{"compound": "gas-phase ion-pair formation e⁻ + GeCl3(NEt2) → GeCl2(NEt2)⁺ + Cl⁻ + e⁻", "method": "r2SCAN-D4//ωB97X-D3(BJ)", "remark": "not checked against measurements", "thermochemical threshold at 0 K [eV]": 7.37}
{"compound": "gas-phase NH2⁺ formation via e⁻ + GeH(NH2) → GeH + NH2⁺ + 2e⁻", "method": "ωB97M-V//ωB97X-D3(BJ)", "remark": "not checked against measurements", "thermochemical threshold at 0 K [eV]": 14.85}
{"compound": "gas-phase ion-pair formation e⁻ + RuCpH → RuCp⁺ + H⁻ + e⁻", "method": "B2GP-PLYP-D3(BJ)//ωB97X-D3(BJ)", "remark": "not checked against measurements", "thermochemical threshold at 0 K [eV]": 8.26}
{"compound": "dissociative electron ionisation of an isolated CHFBr molecule into CFBr⁺, atomic hydrogen and 2 outgoing electrons", "method": "CCSD(T)//ωB97X-D3(BJ)", "remark": "not checked against measurements", "thermochemical threshold at 0 K [eV]": 13.07}
{"compound": "gas-phase ion-pair formation e⁻ + Zn(nBu) → Zn⁺ + nBu⁻ + e⁻", "method": "ωB97M-V//ωB97X-D3(BJ)", "remark": "not checked against measurements", "thermochemical threshold at 0 K [eV]": 9.90}
{"compound": "the gas-phase dissociative electron attachment e⁻ + PtS → Pt⁻ + S", "method": "B2GP-PLYP-D3(BJ)//ωB97X-D3(BJ)", "remark": "not checked against measurements; includes a large, rough spin-orbit shift", "thermochemical threshold at 0 K [eV]": 2.15}
{"compound": "gas-phase dissociative ionization e⁻ + Ta(NtBu)Br3 → TaBr3 + NtBu⁺ (rearranged) + 2 e⁻", "method": "ωB97M-V//ωB97X-D3(BJ)", "remark": "not checked against measurements; a ground state's spin is unsure", "thermochemical threshold at 0 K [eV]": 12.26}
{"compound": "gas-phase dissociative ionization e⁻ + RhCp(chd) → Rh(chd)⁺ + Cp + 2 e⁻", "system": "chd: 1,3-cyclohexadiene", "method": "PBE0-D3(BJ)//ωB97X-D3(BJ)", "remark": "not checked against measurements", "thermochemical threshold at 0 K [eV]": 10.22}
{"compound": "gas-phase dissociative electron attachment e⁻ + MeN=CH2 → CH2NCH2⁻ + H", "system": "parent molecule: N-methylmethanimine", "method": "r2SCAN-D4//ωB97X-D3(BJ)", "remark": "not checked against measurements", "thermochemical threshold at 0 K [eV]": 2.94}
{"compound": "the gas-phase dissociative electron attachment e⁻ + TaMeCl3 → TaMeCl2 + Cl⁻", "method": "B2GP-PLYP-D3(BJ)//ωB97X-D3(BJ)", "remark": "not checked against measurements; a ground state's spin is unsure", "thermochemical threshold at 0 K [eV]": 1.18}
{"compound": "the gas-phase dissociative ionization e⁻ + Mo(C2H4)(CO)4 → Mo(C2H4)(CO)3 + CO⁺ + 2 e⁻", "method": "PBE0-D3(BJ)//ωB97X-D3(BJ)", "remark": "not checked against measurements", "thermochemical threshold at 0 K [eV]": 15.68}
{"compound": "gas-phase dissociative electron attachment e⁻ + AlCl2(OEt) → AlCl(OEt)⁻ + Cl", "method": "B2GP-PLYP-D3(BJ)//ωB97X-D3(BJ)", "remark": "not checked against measurements", "thermochemical threshold at 0 K [eV]": 3.11}
{"compound": "GaF3⁻ + C2H4 channel of dissociative attachment to GaF3(C2H4) in the gas phase", "method": "ωB97M-V//ωB97X-D3(BJ)", "remark": "not checked against measurements", "thermochemical threshold at 0 K [eV]": -1.14}
{"compound": "dissociative electron ionisation of an isolated COF2 molecule into FCO⁺, atomic fluorine and 2 outgoing electrons", "method": "B2GP-PLYP-D3(BJ)//ωB97X-D3(BJ)", "remark": "not checked against measurements", "thermochemical threshold at 0 K [eV]": 14.45}
{"compound": "the gas-phase ion-pair formation e⁻ + Mo(OH)2 → Mo(OH)⁺ + OH⁻ + e⁻", "method": "CCSD(T)//ωB97X-D3(BJ)", "remark": "not checked against measurements", "thermochemical threshold at 0 K [eV]": 10.13}
{"compound": "dissociative electron ionisation of an isolated ScBr2(NH2) molecule into ScBr(NH2)⁺, atomic bromine and 2 outgoing electrons", "method": "ωB97M-V//ωB97X-D3(BJ)", "remark": "not checked against measurements", "thermochemical threshold at 0 K [eV]": 10.98}